DFT results

Task: estimate the r2SCAN meta-GGA result for Pt2Rh6Ta in No. 12.
Answer: ħω_p 4.19 eV, root mean square (RMS) electron velocity on the Fermi surface 3.10 ×10⁵ m/s, ρλ 9.68 ×10⁻¹⁶ Ω m², minimum plasma frequency 4.04 eV, largest principal plasma frequency 4.28 eV and ρλ product along the best axis 9.11 ×10⁻¹⁶ Ω m²

Task: estimate the r2SCAN meta-GGA result for GaBi6O12 in No. 148.
Answer: ħω_p 1.40 eV, root mean square (RMS) electron velocity on the Fermi surface 1.40 ×10⁵ m/s, ρλ 37.6 ×10⁻¹⁶ Ω m², minimum plasma frequency 1.16 eV, largest principal plasma frequency 1.50 eV and ρλ product along the best axis 33.9 ×10⁻¹⁶ Ω m²